| compound | symmetry | case | theory | remark | result |
|---|---|---|---|---|---|
| C2H6Hg | #14 | at 1 GPa | r²SCAN+D3(BJ) | doubtful | b 7.613 angstrom; c lattice constant 6.968 angstrom |
| Cu2AgO4 | #74 | -0.5% biaxial strain in the (010) plane | r²SCAN | - | b 10.14 angstrom; c lattice constant 5.827 angstrom; mass density 5.639 g/cm3; mean nearest-neighbour (NN) spacing 1.880 angstrom; shortest Cu nearest-neighbour distance 1.854 angstrom; largest Cu–ligand distance in the first coordination shell 1.859 angstrom |